Simulation summary

We ran RPBE on W substituting for Si at the coincidence interface of tetragonal WSi2(110) with Ta-terminated WC-type TaN(0001) (one antisite atom per 0.71 nm², matched at 4:9 surface cells, rotated by 0.2°, TaN strained by 3.1% and 2.3%) (remark: the same calculation in r2SCAN missed its lab check; an idealized interface, with no sites tried inside the TaN; the conductor would break within itself first) and found that its negative of the Rice–Wang embrittling potency for an antisite atom on the TaN fracture surface is 1.97 eV.
We ran PW6B95-D3(BJ)//ωB97X-D3(BJ) on the vapor-phase conversion of MoF6 and SiH2Cl2 into MoClF5 and SiH2ClF by exchange of ligands (remark: not checked against measurements) and found that its 298 K activation enthalpy for the singlet channel measured from the separated-reactant asymptote is 92.8 kJ/mol.